First-principles data

stannite Cu2GeS4Zn [I-42m]
functional: strained cells' levels (r2SCAN, without spin-orbit coupling)
DP constant for holes: 1.7 eV

ISSc [Pmmn]
functional: r2SCAN
ΔHf: -1.9 eV per atom

ordered Cd0.2Zn0.8S [R3m], temperature: 300, mass of: Cd, mass: 65.4
functional: Boltzmann equation in r2SCAN, with Cd's mass set to 65.4
share of κ_lat due to interband phonon tunnelling at 300 K (r2SCAN, Boltzmann equation, mass substitution on one element): 1.26 %
four-phonon contribution to the total scattering rate of heat-carrying phonons at 300 K with one element's mass modified (BTE, r2SCAN): 23.0 %
Λ50 at 300 K (phonon BTE, r2SCAN, mass of one element changed): 163.6 nm
κL along a at 300 K (BTE, r2SCAN, one element's mass modified): 15.36 W/m-K
κl,b (300 K, BTE, r2SCAN, mass substitution on one element): 15.36 W/m-K
c-axis lattice thermal conductivity at 300 K from the Boltzmann transport equation in r2SCAN with the atomic mass of one element altered: 12.65 W/m-K

Ag2CdSiTe4 [I-4]
functional: r2SCAN
crystal density: 5.69 g/cm^3
E_hull (compound itself excluded from the hull): -2 meV atom⁻¹
atomization energy per atom: 2.80 eV per atom

B2BaHfO6 [R-3]
functional: r2SCAN0
remark: without LO-TO splitting
maximum zone-center phonon frequency (no LO-TO splitting): 1302 cm-1

Ca2SbSe7Y6 [R-3m]
functional: r2SCAN, for the best-conducting or the mean polarisation
remark: above a zero of ε1 at 1.96 eV that is too damped to count
energy of the first plasmon for the polarisation of highest conductivity or averaged over polarisations: 16.18 eV

AgK [Pm-3m]
functional: r2SCAN
V/N: 33 Å3/atom

Ga8Sn3Te17 [P4]
functional: r2SCAN+rVV10
B0: 25 GPa

CaTe2 [Pa-3]
functional: r2SCAN
crystal density: 4.51 g/cm^3
E_hull (compound itself excluded from the hull): 71 meV atom⁻¹
atomization energy per atom: 3.42 eV per atom

Ge2Ru2Sc [I4/mmm]
functional: r2SCAN
V/N: 17 Å3/atom

F6PbSi [C2/c]
functional: HSE06
calculated smallest valence-to-conduction band separation at the same k-point: 7.54 eV
calculated band gap including spin-orbit coupling: 6.78 eV

orthorhombic GeSr2 [Pnma]
functional: r2SCAN's bands fitted to HSE06's (with spin-orbit coupling)
SOC-included HSE06 gap of the input bands: 0.83 eV

HfNb3Ti2 [Cmmm], (120) slab
functional: PBEsol
E_vac − EF: 3.6 eV

Fe4Si2Tm [Pnnm]
functional: r2SCAN
B0: 142 GPa

Al4B2Mo2Ru [Cmmm]
functional: r2SCAN
net magnetization: 0.0 μB/atom

chalcopyrite As2BeSi
functional: r2SCAN+rVV10
net magnetization: 0.0 μB/atom

AlHfTe3 [R-3]
functional: r2SCAN
shear modulus μ: 13 GPa
Young's modulus of elasticity: 33 GPa

CClF3 [R3m], (11-20) slab
functional: r2SCAN+rVV10
VBM depth below vacuum: 8.8 eV

ordered PbSe0.5S0.5 [R-3m], temperature: 900, bands: hse06, carriers: electrons, doping: 19
functional: strained cells' stresses (r2SCAN+rVV10)
longitudinal modulus CL as entered in AMSET: 99 GPa

Be6BC2 [Immm]
functional: r2SCAN
shear modulus μ: 196 GPa
Young's modulus of elasticity: 434 GPa

K4BaZn6P6 [P312]
functional: r2SCAN
electron density-of-states effective mass: 1.38 m0
valence-band DOS effective mass: 1.30 m0
smallest splitting between the lowest and next conduction bands near the conduction band minimum: 0.63 eV
minimum directional electron effective mass: 0.51 m0
heaviest principal electron mass: 0.79 m0
splitting between the spin-up and spin-down conduction band minima: 0.00 eV

Cu2GeHgS3Te [Cm]
functional: r2SCAN+rVV10
V/N: 22 Å3/atom

ZnMn2WN4 [I-42m]
functional: HSE06
maximum magnetic moment on an individual atom: 3.92 μ_B
magnetisation μ0M: 0.00 T
energy advantage of parallel spin alignment over the best alternative arrangement: -198 meV per magnetic atom

β′-CuZn
functional: r2SCAN+rVV10
charge-current spin polarization Pj (majority spin positive): 0.00 %
√⟨v_F²⟩: 14.15 10⁵ m/s
lowest intraband plasma frequency over all polarization directions: 9.97 eV
product of bulk resistivity and electron mean free path: 7.0 10⁻¹⁶ Ω m²
product of bulk resistivity and mean free path along the most favourable axis: 7.0 10⁻¹⁶ Ω m²
highest ρλ among the transport axes: 7.0 10⁻¹⁶ Ω m²